crystal  symmetry  theory  remark  result
Ru/BeTe(001) Schottky contact  -  r²SCAN with HSE06 band edges  this method failed a lab check: a barrier's change between two contacts on one III–V crystal; this method failed a lab check: a barrier's change between two nitrides or other such compounds on Si or Ge  barrier height ΦBn 2.04 eV; barrier height ΦBp 0.365 eV
SrBi₂O₄(100) (C2/m)/Ba₂SnO₄(001) (I4/mmm) interface  -  r²SCAN+rVV10  -  work of separation per unit area 0.363 J/m²; closest atomic contact across the interface 3.14 angstrom; interface dipole potential step ΔV -0.0243 eV
BL VS₂  -  r²SCAN+rVV10  -  interfacial normal stiffness 65.0 GPa/nm; tangential interface stiffness (Kt) 17.6 GPa/nm; interlayer gap measured between outermost atom centers 3.15 angstrom
Ca2Mg2Hf3ZrO12  P41  r²SCAN  -  lattice mismatch strain on Ge(001) (best symmetry-preserving match) 2.2 %; in-plane strain for the best simple symmetry-conserving match to the germanium (001) substrate 2.2 %; ε_misfit on Ge(001) (best simple lattice match) 2.2 %
hexagonal lutetium scandate  P6₃cm  r²SCAN  -  atomic volume 12.9 A^3/atom
Al(111) (Fm3̄m)/BN(0001) (P6₃/mmc) interface  -  r²SCAN+rVV10  this method failed a lab check: work of separation  work of separation per unit area 0.338 J/m²
Pnnm Pd2B(010) on P42/mnm ZnSb2O6(100)  -  r²SCAN+rVV10  this method failed a lab check: work of separation  work of separation per unit area 3.23 J/m²
InAlN2  Pna21  r²SCAN  -  atomic volume 12.7 A^3/atom
orthorhombic TaW₂ReB₂  Fmm2  r²SCAN  -  magnetic moment 0.00 μB/atom
WC on In2AsP(110)  -  r²SCAN with HSE06 band edges  this method failed a lab check: a barrier's change between two contacts on one III–V crystal; this method failed a lab check: a barrier's change between two nitrides or other such compounds on Si or Ge  barrier height ΦBn -0.125 eV; barrier height ΦBp 0.875 eV
1L-TiNBr/1L-In2Se3-oct  -  r²SCAN+rVV10 with HSE06 band edges  this method failed a lab check: barrier for holes  valence-band offset (bottom layer minus the top layer) 0.0393 eV
Pt(111) (Fm3̄m)/BeSe(110) (F4̄3m) interface, lattice match 2  -  r²SCAN+rVV10  -  closest atomic contact across the interface 2.22 angstrom; interface dipole potential step ΔV 1.02 eV
hexagonal ZrBeSi  P6₃/mmc  r²SCAN  -  magnetic moment 0.00 μB/atom
LuS(100) (Fm3̄m)/NaCl(100) (Fm3̄m) Schottky contact  -  r²SCAN+rVV10 with HSE06 band edges  this method failed a lab check: a barrier's change between two metals on one substrate  barrier height ΦBn 0.128 eV; barrier height ΦBp 6.56 eV
MgAl₂O₄(111) (Fd3̄m)/SrCu₂O₂(100) (I4₁/amd) interface  -  r²SCAN+rVV10  -  work of separation per unit area 2.80 J/m²; closest atomic contact across the interface 1.72 angstrom; interface dipole potential step ΔV -0.999 eV
RbCl(100) (Fm3̄m)/Si₂CN₄(100) (Aea2) heterojunction, lattice match 2  -  r²SCAN+rVV10 with HSE06 band edges  -  valence-band offset (film minus the substrate) -1.13 eV; conduction-band offset (film minus the substrate) -0.611 eV
Pnma SrRuO3(010) on F-43m BeTe(100), fit 2  -  r²SCAN+rVV10  -  closest atomic contact across the interface 1.47 angstrom; interface dipole potential step ΔV -0.432 eV
Fd-3m NdPt2(100) on Pnma SrSnO3(101), fit 3  -  r²SCAN+rVV10  -  closest atomic contact across the interface 2.35 angstrom; interface dipole potential step ΔV -0.130 eV
tetragonal ditantalum silicide  I4/mcm  r²SCAN  -  rigidity modulus 125 GPa; Young's modulus (Y) 317 GPa
In₀.₄₃₇₅Ga₀.₅₆₂₅As/AlAs₀.₇₅Sb₀.₂₅ heterostructure, strained to In₀.₃₇₅Ga₀.₆₂₅As (001)  -  HSE06+SOC  -  conduction-band offset (second layer minus the first layer) 0.636 eV; valence-band offset (first layer minus the second layer) 0.232 eV; computed energy gap of the first layer 0.723 eV; computed energy gap of the second layer 1.59 eV
ZrC/InAs(110) Schottky contact  -  r²SCAN with HSE06 band edges  this method failed a lab check: a barrier's change between two contacts on one III–V crystal; this method failed a lab check: a barrier's change between two nitrides or other such compounds on Si or Ge  barrier height ΦBn -0.618 eV; barrier height ΦBp 0.868 eV
BaF₂(110) (Fm3̄m)/RbTmS₂(101̄4) (R3̄m) interface  -  r²SCAN+rVV10  -  work of separation per unit area 0.700 J/m²; closest atomic contact across the interface 2.28 angstrom; interface dipole potential step ΔV -2.20 eV
orthorhombic LuB₃  Pmc2₁  r²SCAN  -  bulk modulus K 174 GPa
Fm-3m Co2MnSi(110) on R-3m B6As(01-12)  -  r²SCAN+rVV10 with HSE06 band edges  this method failed a lab check: a barrier's change between two metals on one substrate  barrier height ΦBn 1.33 eV; barrier height ΦBp 2.06 eV
LaYO₃(100) (Pnma)/CuAlTe₂(110) (I4̄2d) interface  -  r²SCAN+rVV10  -  work of separation per unit area 1.45 J/m²; closest atomic contact across the interface 1.73 angstrom; interface dipole potential step ΔV -1.46 eV
Au(100) (Fm3̄m)/GeO₂(100) (P4₂/mnm) interface  -  r²SCAN+rVV10  -  closest atomic contact across the interface 2.58 angstrom; interface dipole potential step ΔV -0.462 eV
MgS(100) (Fm3̄m)/TlSe(110) (I4/mcm) heterojunction  -  r²SCAN+rVV10 with HSE06 band edges  -  valence-band offset (film minus the substrate) -1.45 eV; conduction-band offset (film minus the substrate) 1.86 eV
Si(111) (Fd3̄m)/Y₃TaO₇(110) (C222₁) interface  -  r²SCAN+rVV10  -  work of separation per unit area 2.15 J/m²; closest atomic contact across the interface 1.68 angstrom; interface dipole potential step ΔV 1.33 eV
SnO₂(101) (P4₂/mnm)/As₂SO₆(001) (P2₁2₁2) interface  -  r²SCAN+rVV10  -  work of separation per unit area 0.659 J/m²; closest atomic contact across the interface 1.96 angstrom; interface dipole potential step ΔV -0.191 eV
Fd-3m Ti2C(100) on Fm-3m SrS(100)  -  r²SCAN+rVV10 with HSE06 band edges  this method failed a lab check: a barrier's change between two metals on one substrate  barrier height ΦBn 0.637 eV; barrier height ΦBp 2.78 eV
Zr(0001) (P6₃/mmc)/CaS(100) (Fm3̄m) interface  -  r²SCAN+rVV10  -  closest atomic contact across the interface 2.66 angstrom; interface dipole potential step ΔV 1.83 eV
Cmcm TiSi2(010) on R-3c ScBO3(10-14)  -  r²SCAN+rVV10 with HSE06 band edges  this method failed a lab check: a barrier's change between two metals on one substrate  barrier height ΦBn 1.50 eV; barrier height ΦBp 4.81 eV